First-principles data

the reaction CH3OH* + F* → CH3O* + HF* on Mo(110) by optB88-vdW//rev-vdW-DF2 (remark: the same calculation in rev-vdW-DF2 missed its lab check; a lower minimum lies just before the saddle) → transition-state energy relative to the separately adsorbed reactants 0.45 eV
step in which adsorbed N₂H₄ and adsorbed Cl react to give adsorbed NH₂NH and adsorbed HCl on Ir(111) by optB88-vdW//rev-vdW-DF2 (remark: the same calculation in rev-vdW-DF2 missed its lab check; a lower minimum lies just before the saddle) → transition-state energy relative to the separately adsorbed reactants 1.07 eV
reaction NbF₂* + H* → NbF* + HF* on Si-terminated NbSi₂(101̄2) by RPBE//rev-vdW-DF2 (remark: the surface itself rearranges; the saddle is only one stage's, and another may be higher; DFT didn't follow the whole path; the saddle is mainly another motion than the bond's breaking) → transition-state energy relative to the separately adsorbed reactants 1.14 eV
reaction Si2H6* + Cl* → SiH3SiH2* + HCl* on Sc/Si-terminated ScSi(010) (axes c < a < b) by RPBE//rev-vdW-DF2 (remark: the program warned about an electronic state; a reactant or product has no intact minimum) → transition-state energy relative to the separately adsorbed reactants 2.76 eV
MoO₂Cl₂* + SiCl₃* → MoO₂Cl* + SiCl₄* step on the (110) surface of Mo₃Si with Si termination by rev-vdW-DF2 (remark: this method missed its lab check) → transition-state energy relative to the separately adsorbed reactants 1.45 eV
reaction Ru(Me-amd)2* + H* → Ru(Me-amd)* + HMe-amd* on Al-terminated RuAl(100), HMe-amd: N,N'-dimethylacetamidine, Me-amd: N,N'-dimethylacetamidinate by optB88-vdW//rev-vdW-DF2 (remark: the same calculation in rev-vdW-DF2 missed its lab check; only an estimate, as no saddle converged) → transition-state energy relative to the separately adsorbed reactants 2.04 eV
H transfer from adsorbed H₂O to adsorbed acac, giving Hacac* + OH*, on Rh(211), Hacac: acetylacetone (enol), acac: acetylacetonate by rev-vdW-DF2 (remark: this method missed its lab check) → transition-state energy relative to the separately adsorbed reactants 0.26 eV
the reaction hfac* + HI* → Hhfac* + I* on Ru(0001), Hhfac: hexafluoroacetylacetone (enol), hfac: hexafluoroacetylacetonate by r2SCAN+rVV10//rev-vdW-DF2 (remark: the same calculation in rev-vdW-DF2 missed its lab check; a lower minimum lies just before the saddle; the top lies below the separated reactants or products) → transition-state energy relative to the separately adsorbed reactants -0.30 eV
Al(CH₃CH(CH₂)CH₃)2* + TaF₅* → Al(CH₃CH(CH₂)CH₃)2F* + TaF₄* on the Al-terminated Al₃Ta(110) surface by optB88-vdW//rev-vdW-DF2 (remark: the same calculation in rev-vdW-DF2 missed its lab check) → transition-state energy relative to the separately adsorbed reactants 0.01 eV
reaction TiBr₄* + H* → TiBr₃* + HBr* on Al-terminated Al₃Ti(110) by rev-vdW-DF2 (remark: this method missed its lab check; the program warned about an electronic state; only an estimate, as no saddle converged) → transition-state energy relative to the separately adsorbed reactants 1.67 eV
reaction ScCl3* + H* → ScCl2* + HCl* on Al/Sc-terminated Al3Sc(111) precovered with 10.3 H per nm², 1.16 nm² of surface per periodic cell by r2SCAN+rVV10//rev-vdW-DF2 (remark: the same calculation in rev-vdW-DF2 missed its lab check on clean surfaces' barriers; the barrier may be far too high, as the path may not begin at the reactant's lowest pose; the layer rearranges into a higher form than its reference, and a lower one may exist; the saddle is mainly another motion than the bond's breaking) → transition-state energy relative to the separately adsorbed reactants 2.63 eV
step in which adsorbed CH₃CNCH₃ and adsorbed O react to give adsorbed CH₃NCCH₂ and adsorbed OH on Cu(111) by RPBE//rev-vdW-DF2 → transition-state energy relative to the separately adsorbed reactants 0.84 eV
the reaction IrF5* + AlH3F* → IrHF5* + AlH2F* on Al/Ir-terminated IrAl(110) by r2SCAN+rVV10//rev-vdW-DF2 (remark: the same calculation in rev-vdW-DF2 missed its lab check; only an estimate, as no saddle converged) → transition-state energy relative to the separately adsorbed reactants 1.16 eV
surface reaction Al(CH₃)₂Cl₂* + TiCl₃* → Ti(CH₃)Cl₃* + Al(CH₃)Cl₂* on the Al-terminated γ-TiAl(110) surface by r2SCAN+rVV10//rev-vdW-DF2 (remark: the same calculation in rev-vdW-DF2 missed its lab check; the energy of spin polarization is rev-vdW-DF2's; the saddle is only one stage's, and another may be higher; DFT didn't follow the whole path; the saddle is mainly another motion than the bond's breaking; the slab's lower magnetic state isn't used) → transition-state energy relative to the separately adsorbed reactants 0.66 eV
surface reaction TaNBr₂(ads) + H(ads) → TaNBr(ads) + HBr(ads) on N-terminated ε-TaN(101̄1) by rev-vdW-DF2 (remark: this method missed its lab check; only an estimate, as no saddle converged; the top lies below the separated reactants or products) → transition-state energy relative to the separately adsorbed reactants 2.32 eV
the reaction SiH4* + I* → SiH3* + HI* on Si-terminated tetragonal MoSi2(112) by rev-vdW-DF2 (remark: this method missed its lab check) → transition-state energy relative to the separately adsorbed reactants 1.11 eV
NH₃ + F → NH₂ + HF reaction with all species adsorbed on Ni/Si-terminated NiSi(111) by RPBE//rev-vdW-DF2 (remark: the top lies below the separated reactants or products) → transition-state energy relative to the separately adsorbed reactants 1.45 eV
reaction Ti(CH3)* + H* → Ti* + CH4* on Si-terminated TiSi(210) (axes b < c < a) by RPBE//rev-vdW-DF2 (remark: the saddle is only one stage's, and another may be higher; DFT didn't follow the whole path) → transition-state energy relative to the separately adsorbed reactants 0.33 eV
reaction NH2* + NH* → NH3* + N* on Mo/N-terminated β-Mo2N(001) by r2SCAN+rVV10//rev-vdW-DF2 (remark: the same calculation in rev-vdW-DF2 missed its lab check) → transition-state energy relative to the separately adsorbed reactants 1.01 eV
WCl* + H* → W* + HCl* on an Si-terminated tetragonal-phase WSi₂(112) slab by rev-vdW-DF2 (remark: this method missed its lab check; only an estimate, as no saddle converged) → transition-state energy relative to the separately adsorbed reactants 2.80 eV
the reaction NH3* + F* → NH2* + HF* on Ni-terminated δ-Ni2Si(100) (axes b < a < c) by r2SCAN+rVV10//rev-vdW-DF2 (remark: the same calculation in rev-vdW-DF2 missed its lab check) → transition-state energy relative to the separately adsorbed reactants 1.11 eV
reaction ZrI4* + SiCl3* → ZrI3* + SiCl3I* on Si-terminated ZrSi2(021) (axes c < a < b) by RPBE//rev-vdW-DF2 (remark: close to its periodic image, so may depend on the cell's size) → transition-state energy relative to the separately adsorbed reactants 1.39 eV
the reaction Ti(CH3)Cl3* + SiH3* → Ti(CH3)Cl2* + SiH3Cl* on Si-terminated C54-TiSi2(111) by optB88-vdW//rev-vdW-DF2 (remark: the same calculation in rev-vdW-DF2 missed its lab check) → transition-state energy relative to the separately adsorbed reactants 1.18 eV
reaction of adsorbed Zn(C₂H₅)₂F with adsorbed WF₅ to form adsorbed W(C₂H₅)F₅ and Zn(C₂H₅)F on W(110) by optB88-vdW//rev-vdW-DF2 (remark: the same calculation in rev-vdW-DF2 missed its lab check; an adsorbate has partly split; a reactant or product has no intact minimum; further bonds break past the saddle) → transition-state energy relative to the separately adsorbed reactants 0.99 eV